Mg3Co4Si4 in I-43m
functional: PBEsol
formation energy: -0.4 eV atom⁻¹